DFT results

* monoclinic HfO₂, iron at an interstitial site (Feᵢ), charge +3, 3 unpaired electrons, no free-carrier scattering, 1e20 defects/cm³, axes a < b < c: r2SCAN + T-matrix and Boltzmann transport (remark: this method missed its lab check on dopants that give free carriers; the defect's scattering is probably a little low; leaves out scattering by the defect's spin or reorientation; the host's anharmonic force constants fit less well than usual) lattice contribution to the thermal conductivity parallel to a at 300 K 10.5 W/(m·K), lattice thermal conductivity along the b axis at 300 K 11.2 W/(m·K), κ_lat normal to the ab plane at 300 K 8.97 W/(m·K)
* an O vacancy holding one H in amorphous InGaZnO4 (cooled at 270 K/ps), mean over sites: HISS (remark: a learned potential made the glass; not checked against measurements; leaves out sites that trap nothing, so probably too deep for the whole film; some of its traps are shallow in r2SCAN, and may ionise in a larger cell) (1−/1+) transition level below the conduction band -0.31 eV, Ec − E(+1/-1), both charge states taken after any downhill hop -0.43 eV